{"compound": "orthorhombic C11H21AuCl4N2", "space_group": "#36", "method": "r²SCAN+rVV10", "hole mass (along a) [m_e]": 0.92, "hole mass (along c) [m_e]": 3.1}
{"compound": "hexagonal CsVI3", "space_group": "#194", "method": "r²SCAN+U+rVV10", "hole mass (in the ab plane) [m_e]": 7.1, "hole mass (along c) [m_e]": 2.6}
{"compound": "rhombohedral Ga2O3", "space_group": "#148", "method": "r2SCAN meta-GGA", "hole mass (in the ab plane) [m_e]": 2.5, "hole mass (along c) [m_e]": 3.2}
{"compound": "orthorhombic AcSeCl", "space_group": "#62", "method": "r²SCAN+rVV10", "hole mass (along c) [m_e]": 0.51, "hole mass (along b) [m_e]": 1.6, "hole mass (along a) [m_e]": 3.1}
{"compound": "Na3Np3GeS8", "space_group": "R-3m", "method": "r2SCAN meta-GGA", "hole mass (in the ab plane) [m_e]": 2.7, "hole mass (along c) [m_e]": 6.0}
{"compound": "trigonal RbNiRhBr6", "space_group": "#149", "method": "r²SCAN+U+rVV10", "hole mass (in the ab plane) [m_e]": 16, "hole mass (along c) [m_e]": 7.8}
{"compound": "monoclinic MgMoF5", "space_group": "#15", "method": "r²SCAN+U", "hole mass (along a) [m_e]": 14, "hole mass (along b) [m_e]": 17}
{"compound": "tetragonal Na4SnS4", "space_group": "#114", "method": "r2SCAN meta-GGA", "hole mass (in the ab plane) [m_e]": 1.3, "hole mass (along c) [m_e]": 2.0}